DFT results

TaV3Cu4 (Pmm2); PET-OMat-S (machine-learned potential); incompressibility 163 GPa
TaCoPtAl5 (Pmm2); r2SCAN meta-GGA; incompressibility 158 GPa
Nb6AlIn (Pm-3); PET-MAD-S 1.6 (machine-learned potential); incompressibility 134 GPa
GaIn2N3 (P-4m2); DFT (PBEsol); incompressibility 150 GPa